Task: estimate the rev-vdW-DF2 result for the surface step ZrBr4* + SiCl3* → ZrBr3* + SiBrCl3* at the Si-terminated (021) surface of ZrSi2 (axes c < a < b) (remark: this method puts whole depositions too far uphill).
Answer: ΔE of reaction with adsorbates at infinite separation 0.95 eV

Q: What does r2SCAN molecular dynamics give for one impact of a neutral 35 eV Ar atom on bare non-crystalline InGaZnO4 (normal impact, in-plane distance from the aim point 0.86 Å for O (depth 2.0 Å) and 1.02 Å for Zn (depth 2.0 Å), sample at 0 K, depths referenced to the topmost host atom, negative outward) (remark: one trajectory, not a mean; a learned potential made the glass)?
A: The instantaneous separation r between the projectile and its nearest neighbour at 1 fs is 3.85 Å, the instantaneous separation r between the projectile and its nearest neighbour at 6 fs is 3.22 Å, the instantaneous separation r between the projectile and its nearest neighbour at 11 fs is 2.60 Å, the instantaneous separation r between the projectile and its nearest neighbour at 16.1 fs is 2.03 Å, the instantaneous separation r between the projectile and its nearest neighbour at 21.7 fs is 1.57 Å and the instantaneous separation r between the projectile and its nearest neighbour at 24.7 fs is 1.48 Å.

Q: What does RPBE+D4 give for interfacial Cu replacing Al in the CSL-matched interface of Al3Sc(111) with a two-layer graphene stack (one solute atom per 0.87 nm², matched at 3:16 surface cells, rotated by 30°, graphene strained by 1.8% and 1.8%) (remark: the same calculation in r2SCAN missed its lab check; an idealized interface, with no sites tried inside the graphene)?
A: The Rice-Wang change in cleavage work per impurity atom (negative when embrittling), impurity left on the Al3Sc side of the cleaved interface is 0.00 eV.

Q: What does PBEsol on rescaled r2SCAN geometries give for the Cl-O complex (off-center substitutional Cl at the Ru site, interstitial O) in Ru (P63/mmc, #194) (96-site supercell, pair separation 4.22 Å, 1 common host neighbor, Cl coordinated by 4 Ru and O by 4 Ru) (remark: not checked against measurements; may include binding to the vacancy beside Cl; the interaction reaches far, so further shells and periodic images may matter)?
A: The binding energy (positive for attraction) is 0.317 eV.